Simulation summary

* 2H-CSi, from an initial WZ structure: rev-vdW-DF2 E − E(R3m) -765.4 meV/atom